tetragonal C14H4N2O8Zn2 (P4_2/mnm)
functional: r2SCAN+rVV10
shortest C–H distance: 1.08 Å
shortest C–O distance: 1.25 Å
shortest C–N distance: 1.32 Å
dNN(C–C): 1.38 Å
shortest Zn–O distance: 1.95 Å

tetragonal CoRhSc2 (P4/mmm)
functional: r²SCAN
shortest Sc–Co distance: 2.73 Å
shortest Sc–Rh distance: 2.78 Å

monoclinic Au5Y4Zn3 (Pm)
functional: r²SCAN
shortest Au–Zn distance: 2.55 Å
dNN(Au–Au): 2.75 Å
shortest Y–Au distance: 2.98 Å

monoclinic F6HgLi2Ni (P2_1/c)
functional: r2SCAN+U
shortest Li–F distance: 1.86 Å
shortest Ni–F distance: 1.98 Å
shortest Hg–F distance: 2.16 Å

orthorhombic CoMo5Nb6 (Immm)
functional: r²SCAN
shortest Nb–Mo distance: 2.74 Å
shortest Nb–Co distance: 2.76 Å

orthorhombic BaCuS3Y (Cmcm)
functional: r²SCAN
shortest Cu–S distance: 2.33 Å
shortest Y–S distance: 2.71 Å
shortest Ba–S distance: 3.14 Å

tetragonal CaLa4Te5 (I4/m)
functional: r2SCAN+rVV10
shortest Ca–Te distance: 3.13 Å
shortest La–Te distance: 3.21 Å

orthorhombic Co2Te2Y5 (Cmcm)
functional: r2SCAN+rVV10
dNN(Co–Co): 2.29 Å
shortest Y–Co distance: 2.81 Å
shortest Y–Te distance: 3.14 Å